Calculated properties

* monoclinic hafnium oxide (space group P21/c), fluorine in an interstitial position paired with nitrogen at the oxygen position: hybrid DFT (HSE06) (remark: N_O–F_i can rearrange into a lower defect; F_i can rearrange into a lower defect) binding energy of the complex ((N_O–F_i)²⁻ formed from N_O⁻ + F_i⁻, positive means attraction) -0.12 eV